Computed values

| Compound | Space group | Case | Method | Remark | Substitution energy [eV] |
|---|---|---|---|---|---|
| GaAl2PSb2 | Cm, #8 | As_P, substituted fraction x = 1/6 | r²SCAN+SOC | doubtful: it includes the strain energy of another functional's geometry | 0.10 |
| Na2SnF6 | P-31m | Pb substituting for Na, 1 in 6 | DFT-PBEsol | - | 3.76 |
| In5Ga3As8 | R3, #146 | Si_Ga, substituted fraction x = 1/6 | DFT-r2SCAN | - | 1.19 |
| PtIn2 | Fm-3m | Mn substituting for Pt, 1 in 8 | DFT-PBEsol | - | 2.42 |